First-principles data

At the HSE06 level, Mg₆AlSn [Amm2] (remark: doubtful: the k-mesh, or the interpolation on it, may be too coarse) shows a density of states N(E) averaged over approximately E_F ± 0.2 eV of 0.344 states/eV per atom.